otherwise H-terminated Ge(110), reaction PH2* + H* → PH* + H2(g) (elimination from an adsorbed fragment; the group's H leaves with the other site's H) at two bonded surface atoms (Ge-PH2 and Ge-H), 1.36 nm² surface cell by transition-state theory on r2SCAN+rVV10 (remark: not checked against measurements) => log10 k (k in s⁻¹) at 300 °C -3.4, log10 k (k in s⁻¹) at 400 °C -0.8, log10 k (k in s⁻¹) at 500 °C 1.1
OH-covered a-SiO2 with 4.1 OH sites per nm², reaction O-H* + SiH3(NsBu2) → O-SiH3* + HNsBu2 (first ligand exchange; NsBu2 = di-sec-butylamido), 1.45 nm² supercell by transition-state theory on HSE06-D3(BJ)//r2SCAN+rVV10 with a ωB97M-V cluster correction (remark: r2SCAN+rVV10 missed its lab check on barriers; one patch of a glass that a learned potential made; the products lie above the transition state) => log10 of the rate constant of crossing the barrier from an intermediate in s⁻¹, 100 °C 11.2, log10 of the rate constant of crossing the barrier from an intermediate in s⁻¹, 200 °C 11.6, log10 of the rate constant of crossing the barrier from an intermediate in s⁻¹, 300 °C 11.8, log10 of the rate constant of crossing the barrier from an intermediate in s⁻¹, 400 °C 12.0
Si0.5Ge0.5(100)-(2×1), with one H on each dimer atom, reaction Si-H* + SiCl4 → Si-SiCl3* + HCl (ligand exchange on a hydrogen-ended surface), 1.22 nm² cell by transition-state theory on r2SCAN+rVV10 (remark: not checked against measurements; one random arrangement of the alloy) => log10 of the rate coefficient in s⁻¹ for crossing the barrier out of the adsorbed state at 300 °C -3.9, log10 of the rate coefficient in s⁻¹ for crossing the barrier out of the adsorbed state at 400 °C -1.4
β-Si3N4(0001) surface with 6.0 NH2/nm² and 6.0 NH/nm², reaction N-H* + N-Sn(NMe2)3* → (N)2Sn(NMe2)2* + HNMe2 (later ligand exchange; following N-H* + Sn(NMe2)4 → N-Sn(NMe2)3* + HNMe2; the grafted Sn is bonded to one NH of the surface), 1.50 nm² supercell by transition-state theory on HSE06-D3(BJ)//r2SCAN+rVV10 with a CCSD(T) cluster correction (remark: r2SCAN+rVV10 missed its lab check on barriers; may be largely strain) => log₁₀ k at 100 °C (barrier crossing, k in s⁻¹) -5.5, log₁₀ k at 200 °C (barrier crossing, k in s⁻¹) -1.7, log₁₀ k at 300 °C (barrier crossing, k in s⁻¹) 0.8, log₁₀ k at 400 °C (barrier crossing, k in s⁻¹) 2.5
Si(100)-(2×1), with one OH and one H on each dimer, and every OH on the same side of the row, etch step (*Si)2(*SiH)Si(OH) + HF(g) + HF(g) → (*Si)2SiF(OH) + *SiH2 + HF(g) (HF breaking the Si-Si dimer bond, with a second HF as the proton's relay), 1.18 nm² cell by transition-state theory on HSE06-D3(BJ)//r2SCAN+rVV10 (remark: r2SCAN+rVV10 missed its lab check on barriers; a higher saddle may lie on the way; the surface is metastable, as it has a lower form) => log10 of the unimolecular rate constant in s⁻¹ at 25 °C, adsorbed state to transition state -19.7, log10 of the unimolecular rate constant in s⁻¹ at 250 °C, adsorbed state to transition state -5.4, log10 of the unimolecular rate constant in s⁻¹ at 600 °C, adsorbed state to transition state 2.3
hydroxylated α-Al2O3(0001), with 15.3 bridging OH per nm², reaction O-H* + SiH2(NMe2)2 → O-SiH2(NMe2)* + HNMe2 (first ligand exchange), 1.37 nm² cell by transition-state theory on HSE06-D3(BJ)//r2SCAN+rVV10 (remark: r2SCAN+rVV10 missed its lab check on barriers) => common logarithm of the rate coefficient in s⁻¹ for reaction from the adsorbed state at T = 100 °C 5.3, common logarithm of the rate coefficient in s⁻¹ for reaction from the adsorbed state at T = 200 °C 6.7, common logarithm of the rate coefficient in s⁻¹ for reaction from the adsorbed state at T = 300 °C 7.6, common logarithm of the rate coefficient in s⁻¹ for reaction from the adsorbed state at T = 400 °C 8.2
GaP(001)-2×4 mixed-dimer surface, clean, reaction AsH2C(CH3)3(g) → AsHC(CH3)3* + H* (dissociative adsorption; AsHC(CH3)3 goes to the Ga atom and H to the P atom) at the two atoms of one dimer (bare Ga and bare P), 2.36 nm² supercell by transition-state theory on RPBE//r2SCAN+rVV10 (remark: r2SCAN+rVV10 missed its lab check on barriers) => common logarithm of the rate coefficient in s⁻¹ for reaction from the adsorbed state at T = 400 °C 7.7
bare GaAs(110) facet, reaction MeOH → OMe* + H* (dissociative adsorption), 1.35 nm² surface cell by transition-state theory on r2SCAN+rVV10 (remark: this method missed its lab check on barriers) => log10 of the rate coefficient in s⁻¹ for crossing the barrier out of the adsorbed state at 400 °C 2.8
hydroxylated monoclinic HfO2 (-111) with terminal and bridging OH densities of 2.3 and 2.3 nm⁻² respectively, reaction O-H* + O-SiH2(NEt2)* → (O)2SiH2* + HNEt2 (later ligand exchange; following O-H* + SiH2(NEt2)2 → O-SiH2(NEt2)* + HNEt2; the grafted Si is bonded to one O of the surface), 1.31 nm² supercell by transition-state theory on r2SCAN+rVV10 (remark: this method missed its lab check on barriers; other bonds change too; the products lie above the transition state) => log₁₀ k at 100 °C (barrier crossing, k in s⁻¹) 4.5, log₁₀ k at 200 °C (barrier crossing, k in s⁻¹) 6.3, log₁₀ k at 300 °C (barrier crossing, k in s⁻¹) 7.5, log₁₀ k at 400 °C (barrier crossing, k in s⁻¹) 8.3
otherwise clean InP(110) surface, reaction Ga(CH3)2* → GaCH3* + CH3* (decomposition of an adsorbed fragment; the group's CH3 moves to a surface In atom that is bonded to its site, and its Ga atom bonds to a surface P atom that is two bonds from its site) at two bonded surface atoms (In-CH3 and P-Ga(CH3)2), 1.47 nm² surface cell by transition-state theory on RPBE//r2SCAN+rVV10 (remark: r2SCAN+rVV10 missed its lab check on barriers) => log10 k (k in s⁻¹) at 400 °C 6.6, log10 k (k in s⁻¹) at 550 °C 7.7, log10 k (k in s⁻¹) at 700 °C 8.5